Simulation summary

A C atom (bonded to 3 H and Al, and to Ru of the surface; C-Al 2.01 Å, C-surface Ru 2.54 Å; one of 2 alike) of intact adsorbed AlMe3 on bare Ru(0001) slab (adsorbate coverage of 0.99 per nm²) was studied in PBEsol ΔSCF on r2SCAN+rVV10 geometries (remark: not checked against measurements; at best metastable, as a reacted form is lower), where its C 1s binding energy shift relative to C bonded to 3 H and Al in gas-phase trimethylaluminum, with the work function of the adsorbate-free surface added equals -0.87 eV.
Within r2SCAN with a full core hole, an O atom (neighbours Zn at 1.92 Å (which has 4 O), In at 2.07 Å (5 O), In at 2.20 Å (6 O)) in a-InGaZnO₄ (cooling rate 270 K/ps) (defect-free, melt-quenched sample 1, broadened by 1 eV, energy scale aligned to the experimental peak of ZnO) (remark: such values missed their lab check; a learned potential made the glass) is found to have an O K-edge absorption threshold (taken at a cross-section of 0.25 Mb) of 531.30 eV, an absorption-weighted mean photon energy ⟨E⟩ at the O K edge from 528 to 548 eV of 538.37 eV, an energy of the 1st of 2 peaks in the oxygen K-edge X-ray absorption spectrum of 533.3 eV and an energy of the 2nd of 2 peaks in the O K-edge XANES of 537.8 eV.